Calculated properties

transition-state theory on HSE06-D3(BJ)//r2SCAN+rVV10 with a ωB97M-V cluster correction run on H-Si(110) surface with each top Si atom singly terminated, etch step (*Si)(*SiH)2SiH + HF(g) + NH3(g) → (*Si)(*SiH)2SiF + H2(g) + NH3(g) (HF replacing H, with NH3 as the proton's relay), simulation box with 1.25 nm² in-plane area (remark: r2SCAN+rVV10 missed its lab check on barriers) finished: log10 of the elementary-step rate constant in s⁻¹ from the adsorbed state at T = 25 °C = -6.1, log10 of the elementary-step rate constant in s⁻¹ from the adsorbed state at T = 250 °C = 1.1, log10 of the elementary-step rate constant in s⁻¹ from the adsorbed state at T = 600 °C = 4.9